{"compound": "gas-phase dissociation PGMEA⁺ (rearranged) → CH3CHOC(O)CH3⁺ + CH2OMe", "system": "parent molecule: 1-methoxy-2-propyl acetate", "method": "ωB97M-V//ωB97X-D3(BJ)", "remark": "not checked against measurements", "dissociation energy at 0 K [eV]": 1.83}
{"compound": "the gas-phase dissociation IrMeF2⁺ → IrF2⁺ + CH3", "method": "ωB97M-V//ωB97X-D3(BJ)", "remark": "not checked against measurements", "dissociation energy at 0 K [eV]": 3.20}
{"compound": "the gas-phase dissociation Ti(CF3)(OMe)3⁺ → Ti(OMe)3⁺ + CF3", "method": "ωB97M-V//ωB97X-D3(BJ)", "remark": "not checked against measurements", "dissociation energy at 0 K [eV]": 0.46}
{"compound": "gas-phase dissociation ZnH(hmds)⁺ → Zn(hmds)⁺ + H", "system": "hmds: bis(trimethylsilyl)amido", "method": "ωB97M-V//ωB97X-D3(BJ)", "remark": "not checked against measurements", "dissociation energy at 0 K [eV]": 2.76}
{"compound": "SiHF2Cl⁻(g) → SiF2Cl(g) + H⁻(g)", "method": "ωB97M-V//ωB97X-D3(BJ)", "remark": "not checked against measurements; the ion is at best metastable", "dissociation energy at 0 K [eV]": 3.20}
{"compound": "I loss from LuI2⁺ to give LuI⁺ in the gas phase", "method": "ωB97M-V//ωB97X-D3(BJ)", "remark": "not checked against measurements", "dissociation energy at 0 K [eV]": 3.22}
{"compound": "the gas-phase dissociation AlMe3(C2H4)⁺ → AlMe3⁺ + C2H4", "method": "ωB97M-V//ωB97X-D3(BJ)", "remark": "not checked against measurements", "dissociation energy at 0 K [eV]": 0.86}
{"compound": "gas-phase dissociation Me2CO⁺ → CH3C(O)CH2 + H⁺", "system": "parent molecule: acetone", "method": "ωB97M-V//ωB97X-D3(BJ)", "remark": "not checked against measurements", "dissociation energy at 0 K [eV]": 8.00}